Computed values

Crystal	Space group	Functional	Formation energy [eV atom⁻¹]
CuMg₂Se₆	#14	r2SCAN+rVV10	-0.7
BaCuF₄	#140	r2SCAN+U	-3.0
Al₂AuRbTe₄	#15	r2SCAN meta-GGA	-0.6
Li₂Se₂ (dilithium diselenide)	#194	r2SCAN+D4	-1.0
Na₃NbO₄ (trisodium niobate)	#217	r2SCAN meta-GGA	-2.4
antiperovskite Sc3InN	Pm-3m	r2SCAN meta-GGA	-1.3
Ge₄O₄Se₆Si	#82	r2SCAN meta-GGA	-1.1
MgMn4S5	R-3m	r2SCAN meta-GGA	-1.2
Ge₄Li₅Pt₂	#164	r2SCAN meta-GGA	-0.5
SrTe₂Zr	#194	r2SCAN+rVV10	-1.3
RhY₂	#225	r2SCAN meta-GGA	-0.6
Ag₅O₄PSe	#129	r2SCAN+rVV10	-1.0